Computed values

ZrO2 in the tetragonal P42/nmc structure with Sr replacing 3.12% of the cations, charge-balanced by vacancies on 1.56% of the O sites, 0% biaxial strain relative to the polar phase's (001) plane, lowest-energy orientation for this phase, one Zr31SrO63 SQS cell / r2SCAN+rVV10 / mass density 5.972 g/cm³ / effective polar optical phonon frequency 176 cm-1
the reaction Al(CH3)3* → Al(CH3)2* + CH3* on Al-terminated Al3Ti(110) / optB88-vdW//rev-vdW-DF2 (remark: this method puts whole depositions too far uphill) / surface reaction energy ΔE, each adsorbate in its own cell -0.13 eV
reaction PtSi(s) + Pt(MeCp)(CH3)3(g) → Pt2Si(s) + 5 C(s) + 4 CH4(g) / optB88-vdW//rev-vdW-DF2 (remark: this method missed its lab check, putting depositions too far uphill) / reaction energy (electronic) -5.68 eV / reaction free energy ΔG(T = 200 °C, pi = 1 bar for each gas) -7.32 eV / reaction free energy ΔG(T = 300 °C, pi = 1 bar for each gas) -7.62 eV / reaction free energy ΔG(T = 400 °C, pi = 1 bar for each gas) -7.92 eV
β-Si3N4 (P63/m), Hg on Si's site, net spin 1 μB at charge -3 and 0 μB at charge -4 / HSE06 hybrid DFT (remark: it has rearranged away from the named sites; one charge is never the lowest (negative U); an unsure charge correction; such values missed their lab check) / Franck–Condon energy EFC in final charge state -3, from the ground-state geometry of initial charge state -4 0.96 eV / Huang–Rhys factor in charge state -3, starting from the geometry of charge state -4 41 / energy of the effective phonon mode at charge -3, 1D configuration coordinate for the -3/-4 transition 19 meV / Franck–Condon energy EFC in final charge state -4, from the ground-state geometry of initial charge state -3 0.99 eV / Huang–Rhys factor in charge state -4, starting from the geometry of charge state -3 42 / energy of the effective phonon mode at charge -4, 1D configuration coordinate for the -3/-4 transition 19 meV
gaseous WCl(NH2), name: amidochlorotungsten / ωB97X-D3(BJ) (remark: a ground state's spin is unsure) / energy of zero-point vibrations 0.710 eV / lowest harmonic wavenumber ν̃_min 82 cm-1 / highest harmonic frequency 3618 cm-1
the gas-phase dissociative ionization e⁻ + IrBr(CO)2 → Ir(CO)2 + Br⁺ + 2 e⁻ / r2SCAN-D4//ωB97X-D3(BJ) (remark: not checked against measurements; includes a large, rough spin-orbit shift) / thermochemical threshold Eth(0 K) 15.48 eV
corundum (Al2O3), N_O-F_O, lowest-energy structure taken separately for each charge / DD-r2SCAN (remark: not checked against measurements) / Ω_rel for q = +1 with EF at the valence-band maximum 3.8 Å³ / charge-state +1 relaxation volume, Fermi level pinned to the conduction band edge 11.9 Å³
the aqueous cleavage of the Si-N bond of Si(NH2)2F-NHSiH3 (a cluster model of silicon nitride) by HCl, 3 further explicit waters, etchant at 1 mol/L, its parts already together, associative path / ωB97M-V/SMD//B3LYP-D4 (remark: this method missed its lab check; probably overstates the barrier, as another protonated group would leave first; ωB97M-V's Si-N barriers are far below those from measured etch rates) / effective activation Gibbs energy at 25 °C (maximum rise above the lowest preceding minimum, reactants and off-path minima included) 115.0 kJ mol⁻¹ / log10 k (Eyring, per bond, k in s⁻¹, 25 °C, 1 M preassociated etchant) -7.3
α-AlF3(01-12), five-coordinated site, reaction Al* + F* + Ga(NMe2)3(g) → Al(NMe2)* + GaF(NMe2)2(g) at a top Al atom (originally bonded to 5 F), 1.92 nm² supercell / RPBE//r2SCAN+rVV10 (remark: not checked against measurements; a state may be metastable) / reaction energy ΔE for taking up the ligand 0.94 eV
the gas-phase dissociation IrOBr4 → IrOBr3 + Br / ωB97M-V//ωB97X-D3(BJ) (remark: not checked against measurements) / bond dissociation energy D_0 0.75 eV
adsorbate-free Cu(111), surface Cu atom (bonded to 9 Cu, and to Cl of the adsorbate; 0.1 Å above the adsorbate-free surface's top heavy atom; one of 3 alike) beside intact adsorbed TaCl5, adsorbate coverage of 1.14 per nm² / RPBE ΔSCF on r2SCAN+rVV10 geometries (remark: its lab check passed, but had no case like this) / Cu 2p3/2 binding energy (referenced to the Fermi level, calibrated to one measured line) 932.68 eV / XPS chemical shift of Cu 2p3/2 from the substrate component -0.13 eV
the reaction N2H4* → NH2NH* + H* on Ru(0001) precovered with 11.8 O per nm², 1.02 nm² cell / harmonic transition-state theory on optB88-vdW//rev-vdW-DF2 (remark: the same calculation in rev-vdW-DF2 missed its lab check on clean surfaces' barriers) / log10 of the forward rate constant in s⁻¹ at 200 °C -1.2 / log10 of the forward rate constant in s⁻¹ at 300 °C 1.4 / log10 of the forward rate constant in s⁻¹ at 400 °C 3.2 / log10(k_rev/s⁻¹) at 300 °C, per site at unit coverages 3.4
a-SiO2 (4.1 OH/nm²), reaction PhCOOH → C7H5O2* + H* (by O-H scission, opening one of the surface's Si-O bonds; PhCOOH = benzoic acid), surface cell area 1.45 nm², p = 10 Pa / transition-state theory on r2SCAN+rVV10 (remark: this method missed its lab check on sticking probabilities; one patch of a glass that a learned potential made; the slab has a lower form; with estimated vibrations) / log10 of the frequency factor for reaction of the adsorbed molecule in s⁻¹ at 250 °C 14.5 / log10 of the surface reaction rate constant relative to the adsorbed state, k in s⁻¹, T = 250 °C 2.0
amorphous InGaZnO4, O atom (bonded to 3 In and 1 Zn; 2.72 Å from the defect) at an O vacancy holding two H (charge +2; as one H on metal and a hydroxyl; the missing O was bonded to 3 In and 1 Ga; nearest metals In at 2.1 Å, In at 2.2 Å, Ga at 2.3 Å, In at 2.4 Å and Ga at 3.4 Å) / LAK on r2SCAN geometries (remark: such values missed their lab check; a learned potential made the glass) / ¹⁷O quadrupole coupling constant (C_Q) 4.32 MHz
RuSi (Pm-3m), free-standing 0.73 nm thick (100) film, 5 atomic layers, both faces Si-terminated, 300 K, current along [011] / PBEsol on rescaled r2SCAN geometries (remark: not checked against measurements) / Sharvin conductance per unit width with EF shifted by -0.2 eV 7.94 G₀/nm / Sharvin conductance per unit width with EF shifted by -0.1 eV 8.56 G₀/nm / Sharvin conductance per unit width with EF shifted by +0.1 eV 7.85 G₀/nm / Sharvin conductance per unit width with EF shifted by +0.2 eV 7.49 G₀/nm
LuNi2Si2 (I4/mmm) / RPBE (remark: not checked against measurements) / (ħω_p,a)² 19.5 eV² / squared Drude plasma frequency (ħω_p)² along c 35.1 eV²
PFO(ads) → PF(ads) + O(ads) on the Ir(111) surface / optB88-vdW//rev-vdW-DF2 (remark: not checked against measurements) / surface reaction energy ΔE, each adsorbate in its own cell 0.38 eV
PdP3 (Im-3), r2SCAN-optimized geometry / HSE06 + Boltzmann transport with a constant mean free path (remark: the same calculation in r2SCAN missed its lab check) / effective carrier density derived from the magnitude of the averaged Hall coefficient at 295 K 1.16 ×10²² cm⁻³ / Hall mobility μH at 295 K per nanometer of mean free path 2.09 cm² V⁻¹ s⁻¹
beta-Ga2O3, Ti_Ga, octahedrally coordinated Ga site, q = +1 / DFT (PBEsol) / interatomic distance r between Ti and its 5th–6th closest O atoms 2.10 Å / Ti–O stretching force constant for the 5th to 6th nearest O atoms 1.0 eV/Å²
gaseous RuOCl3, name: trichlorooxoruthenium / ωB97X-D3(BJ) / net atomic charge of ruthenium in the Hirshfeld scheme 0.66 e / net atomic charge of oxygen in the Hirshfeld scheme -0.20 e / minimum Hirshfeld charge on a single Cl atom -0.16 e / most positive Hirshfeld charge on a single Cl atom -0.15 e / Hirshfeld spin population on the Ru atom 0.62 / Hirshfeld spin population on the O atom 0.20
gaseous GaOBr, name: bromooxogallium / B2GP-PLYP-D3(BJ)//ωB97X-D3(BJ) (remark: not checked against measurements) / first vertical ionization energy 10.28 eV / adiabatic ionisation potential (AIP) 10.03 eV / EA (vertical) 0.81 eV / EA (adiabatic) 1.72 eV / vertical photodetachment energy of the anion 2.78 eV
O2 on hydroxylated wz-ZnO(0001) with 5.6 nm⁻² bridging OH, undissociated, 0.92 molecules/nm² / r2SCAN+rVV10 (remark: the slab has an unscreened polarization field) / E_def,surf 0.00 eV / deformation energy of the adsorbate 0.00 eV / ΔE_int of the deformed adsorbate and slab -0.22 eV / E_ads,nl (nonlocal dispersion part of the adsorption energy) -0.13 eV / ΔZPE_ads 0.01 eV / maximum harmonic frequency of the adsorbate 1554 cm-1
the gas-phase dissociative electron attachment e⁻ + InFI2 → InI2 + F⁻ / B2GP-PLYP-D3(BJ)//ωB97X-D3(BJ) (remark: not checked against measurements) / thermochemical threshold Eth(0 K) 1.01 eV
Ga dangling bond with two As and one O back-bond near the Al2O3/Ga-terminated GaAs(001) interface, 0.5 Å into the GaAs from interface 2, the lower cation-terminated (001) face of GaAs against Al2O3, total charge 0, reaction: among the atoms of Ga• + HCl, a step that breaks Ga-As, O-Al, O-Al and O-H and forms Ga-H, Al-O and O-Al / r2SCAN meta-GGA (remark: one path at one site in one model; an end point may not be fully relaxed; may include a change elsewhere in the stack; the path dips below its end; not checked against measurements) / formation energy of the final state from the neutral dangling bond and gas-phase HCl -0.17 eV
CsCl-type LiAg (Pm-3m), r2SCAN-optimized geometry / r2SCAN+SOC / ρ₀λ product (constant mean free path approximation) 9.87 ×10⁻¹⁶ Ω m²
a-InGaZnO (In:Ga:Zn = 2:3:1), Ga atom (bonded to 4 O at 1.83 to 1.93 Å), quenched sample no. 1, free of defects / r2SCAN with semicore states (remark: such values missed their lab check; a learned potential made the glass) / nuclear quadrupole coupling constant C_Q of ⁷¹Ga 20.9 MHz
O interstitial in 1:1:2 (In:Ga:Zn) amorphous In-Ga-Zn oxide, O_a–O_b peroxo species when q = 0, r(O_a–Zn) = 1.96 Å, r(O_a–In) = 2.16 Å, r(O_b–Zn) = 2.00, 2.25 Å / HSE06 (relaxed in HSE06) (remark: a learned potential made the glass; not checked against measurements, and a related check on crystals missed; the RPA puts such levels lower in energy; one site in one model) / (0/2-) defect level below the bottom of the conduction band 0.85 eV
NbBr2⁺ → NbBr⁺ + Br (gas phase) / ωB97M-V//ωB97X-D3(BJ) (remark: not checked against measurements) / dissociation energy (T = 0 K) 3.44 eV
adsorbate-free Co(0001), C atom (bonded to H and 2 C) of intact adsorbed aniline, adsorbate coverage of 1.19 per nm² / r2SCAN ΔSCF on r2SCAN+rVV10 geometries (remark: its lab check passed, but had no case like this) / C 1s binding energy (referenced to the Fermi level, calibrated to one measured line) 284.75 eV
clean Si(111)-2×2 with adatoms, band of the Si-C stretch of CH3 bonded to Si (mixed with the wag of SiH2 bonded to C and Si; one mode per cell) at the reacting site after the step SiH3CH3(g) → SiH2CH3* + H* (at an adatom and the nearest rest atom (bare Si and bare Si)), 1.5 nm² cell / rev-vdW-DF2 (remark: the product may have lower forms) / average length of the stretching bonds 1.884 Å
hydroxylated monoclinic HfO2(-111), with 2.3 terminal OH and 2.3 bridging OH per nm², F atom (bonded to W; F-W 1.86 Å) of intact adsorbed WF6, coverage 0.76 per nm² / HSE06 ΔSCF on r2SCAN+rVV10 geometries (remark: its lab check passed, but had no case like this) / F 1s binding energy (referenced to the vacuum level of the adsorbate-free surface, calibrated to one measured line) 690.02 eV
CCl(g) + e⁻ → C(g) + Cl⁻(g) / B2GP-PLYP-D3(BJ)//ωB97X-D3(BJ) (remark: not checked against measurements) / thermochemical threshold Eth(0 K) 0.52 eV